Calculated properties

- ZnFeCo4S8 in F-43m: GGA-PBE mean atomic volume 15.6 Å^3/atom
- Na2TiMoO6 in #146, (0001) biaxial strain, ε = -1.5%: GGA-PBEsol mean atomic volume 11.0 Å^3/atom
- MnFe3Ni3Co in #25: r²SCAN mean atomic volume 11.6 Å^3/atom
- Zr4Nb3N7 in #12: PET-MAD-S 1.6 (machine-learned potential) mean atomic volume 11.6 Å^3/atom
- GaVAs2I2 in #8: vdW-DF-cx mean atomic volume 26.4 Å^3/atom
- GeSiCSn in #160, (10-10) biaxial strain, ε = -2.4%: GGA-PBE mean atomic volume 18.5 Å^3/atom
- CdBeSSe in P3m1: GGA-PBEsol mean atomic volume 20.5 Å^3/atom
- CuPt-ordered GaAlAs2 in R3m, +1.2% biaxial strain in the (0001) plane: GFN1-xTB (tight binding) mean atomic volume 23.2 Å^3/atom